DFT results

Crystal, Symmetry, Method, Remark, Result, experimental value
TaZr2Sc3N6, C2/m, r²SCAN, -, nitrogen 2p occupation number per atom 4.2; DOS-weighted average of E − EF over occupied N 2p states -5.04 eV, -
ordered CuBSe1.5S0.5, C2, r²SCAN, -, me* (DOS) 0.46 m0; conduction band effective density of states Nc at 300 K 7.8e+18 per cm³; energy of the next conduction band above the lowest one 0.91 eV; effective hole mass 0.48 m0; effective hole mass for density of states calculations 0.67 m0; VB effective density of states at 300 K 1.4e+19 per cm³, -
GaZr3O, Cmcm, r²SCAN, -, mean interband ε″ (800–2500 nm) 30, -
W5Ta, Cmmm, r²SCAN, -, DOS at EF 0.34 per eV per atom, -
RuGdSr2O6, C2/m, r²SCAN, -, me* (DOS) 1.8 m0; conduction band effective density of states Nc at 300 K 6e+19 per cm³; separation between the lowest conduction band and the next one of the same spin 0.41 eV; effective hole mass 3.6 m0; effective hole mass for density of states calculations 5.6 m0; VB effective density of states at 300 K 3.3e+20 per cm³, -
PtIr2Ge4, C2/m, r²SCAN, -, ρ × λ (worst axis) 44.2 ×10⁻¹⁶ Ω m², -
NbHf, Imma, r²SCAN, -, "unscreened plasma frequency 4.71 eV; root-mean-square Fermi velocity 3.54 ×10⁵ m/s; ρ0λ product 8.38 ×10⁻¹⁶ Ω m²; ħω_p,min 3.99 eV; largest intraband plasma frequency 5.44 eV; ρλ product along the best axis 6.27 ×10⁻¹⁶ Ω m²", -
Rb2NaTmCl6, Fm-3m, r²SCAN+rVV10, -, bulk modulus 26 GPa, -
Cu3Au-type Pt3V, -, r²SCAN with spin–orbit coupling, -, net spin magnetization 0.27 T, "saturation moment per atom = 0.0253 μB (Cu3Au type, atomically ordered)"
ZrNbNi6, P-6m2, r²SCAN, -, imaginary part of the interband dielectric function at 3 eV 19; imaginary part of the interband dielectric function at 5 eV 8.4, -
Ca2BiO6As, Cmc21, r²SCAN shifted to the HSE06 gap with spin–orbit coupling, -, refractive index n along [100] at λ = 589 nm 1.95; refractive index nb at 589 nm 1.89; RI at 589 nm (along c) 2.01, -
C7H11N3O5, P21, r²SCAN+rVV10, -, bulk modulus 17 GPa, -
VCu2KS4, Ama2, r²SCAN with spin–orbit coupling, -, spin splitting ΔEVB 0.00 meV; valence-band linear Rashba/Dresselhaus spin-splitting coefficient 0.06 eV Å; spin-splitting energy ΔE (CB) 3 meV, -
HoNaSe2, R-3m, r²SCAN+rVV10, -, ⟨q_Bader⟩(Na) 0.86 e; ⟨q_Bader⟩(Ho) 1.90 e; ⟨q_Bader⟩(Se) -1.38 e, -
MnB2F8, C2/m, r²SCAN+U+rVV10, -, B quadrupolar coupling constant CQ (absolute value) 0.600 MHz; highest B NQR frequency 0.302 MHz, -
ZrNbMo, Imma, r²SCAN, -, single-crystal elastic constant C11 254 GPa; single-crystal elastic constant C12 129 GPa; single-crystal elastic constant C13 140 GPa; single-crystal elastic constant C22 221 GPa; single-crystal elastic constant C23 138 GPa; single-crystal elastic constant C33 235 GPa, -
CrGeTe6, C2/m, r²SCAN+rVV10, -, DOS-weighted average of E − EF over occupied Te 5s states -11.22 eV; tellurium 5p occupation number per atom 4.1; DOS-weighted average of E − EF over occupied Te 5p states -2.87 eV, -
LaPdPt2Si2, P-3m1, r²SCAN, -, single-crystal elastic constant C11 250 GPa; single-crystal elastic constant C12 135 GPa; single-crystal elastic constant C13 100 GPa; single-crystal elastic constant C33 185 GPa; single-crystal elastic constant C44 54.8 GPa; single-crystal elastic constant C14 26.8 GPa, -
AlCrRh2, P4/mmm, r²SCAN, -, "optical dielectric constant (real part, 633 nm) 3.3; ε2 at 633 nm 21", -
HgSrTl2Br6, R3, r²SCAN+rVV10, -, ⟨q_Bader⟩(Tl) 0.71 e; ⟨q_Bader⟩(Sr) 1.58 e; ⟨q_Bader⟩(Hg) 0.82 e; ⟨q_Bader⟩(Br) -0.64 e, -
TiCaTlBr6, C2/c, r²SCAN+U+rVV10, -, occupied Br 4p band center relative to the valence band maximum -2.41 eV, -
Ca2Ir4ZnSi3, P-4m2, r²SCAN, -, formation energy -0.9 eV atom⁻¹, -
Rh2Ni3, R-3m, r²SCAN, -, site-projected magnetic moment of Rh 0.61 μB, -
Cr2TmSi2, I4/mmm, r²SCAN, 4f moments left out, volume scaling exponent of the magnetic moment 1.19; K 104 GPa, -